Calculated properties

r2SCAN+rVV10 run on freestanding (111)-oriented monoclinic HfO2 (P21/c) thin film with a thickness of 2 cation layers, with 4 × (O replaced by 2 F) on each face per 49 Å² cell (remark: not checked against measurements; it may have no barrier to the lower form; only metastable) finished: effective coordination number (ECN) in cation layer 1 from the surface, top and bottom averaged = 6.3
r2SCAN+rVV10 run on polar o-phase (Pca21) Hf0.5Zr0.5O2 (001) film with 6 layers of metal ions and vacuum on both sides, polar axis c, Hf and Zr in alternate planes, with 1 × (O replaced by N on the positive face and H⁺ added on the negative face) per 26 Å² cell (remark: not checked against measurements) finished: effective CN in cation plane 1, counted from the surface toward which the polarization points = 5.1, effective CN in cation plane 2, counted from the surface toward which the polarization points = 6.2, effective CN in cation plane 3, counted from the surface toward which the polarization points = 6.8, effective CN in cation plane 4, counted from the surface toward which the polarization points = 6.8, effective CN in cation plane 5, counted from the surface toward which the polarization points = 6.7, effective CN in cation plane 6, counted from the surface toward which the polarization points = 5.7
r2SCAN+rVV10 run on a free-standing (101) film of 2 cation layers cut from tetragonal (P42/nmc) ZrO2, indexed on a 3.6 × 3.6 × 5.2 Å cell, with 4 × (O replaced by 2 F) on each face per 45 Å² cell (remark: not checked against measurements; the film left that phase as it relaxed, and what it became depends on the search; the phase may yet survive in DFT) finished: effective coordination number (ECN) in cation layer 1 from the surface, top and bottom averaged = 6.3